Computed values

Q: What does PBEsol ΔSCF on r2SCAN+rVV10 geometries give for a surface Zr atom (bonded to 6 O, and to S of the adsorbate; 1.6 Å below the adsorbate-free surface's top heavy atom) beside intact adsorbed PhSH on OH-terminated m-ZrO₂(-111) (4.5 bridging OH nm⁻²) (surface coverage 0.75 nm⁻²) (remark: its lab check passed, but had no case like this; its calibration, in a metal, may not carry over; at best metastable, as a reacted form is lower; less sure for a transition metal in a compound)?
A: The core-level Zr 3d5/2 binding energy (from the vacuum level of the adsorbate-free surface, calibrated to one measured line) is 185.50 eV.